Simulation summary

Crystal, Space group, Method, Result
monoclinic Ba2YCoO5, P2_1/c, r2SCAN+U, ρ_calc 5.59 g cm⁻³; energy relative to the most stable decomposition products 2 meV per atom
As2O2S, P1, r2SCAN+rVV10, ρ_calc 3.45 g cm⁻³; energy relative to the most stable decomposition products 31 meV per atom; cohesion energy 3.87 eV atom⁻¹
tetragonal HfTi2Cu, P4/mmm, r2SCAN meta-GGA, ρ_calc 8.23 g cm⁻³; energy relative to the most stable decomposition products 165 meV per atom; cohesion energy 4.84 eV atom⁻¹; DOS at E_F 1.04 per eV per atom
monoclinic Sc2TiO5, Cm, r2SCAN meta-GGA, ρ_calc 3.54 g cm⁻³; energy relative to the most stable decomposition products 121 meV per atom; cohesion energy 6.90 eV atom⁻¹